formula  space group  method  result
FeRhF6  P-31c, trigonal  r2SCAN+U  average Bader charge of Fe 2.15 e; average Bader charge of Rh 1.76 e; average Bader charge of F -0.65 e
BaGdAuS3  Cmcm, orthorhombic  DFT-r2SCAN  average Bader charge of Ba 1.50 e; average Bader charge of Gd 1.92 e; average Bader charge of Au -0.08 e; average Bader charge of S -1.11 e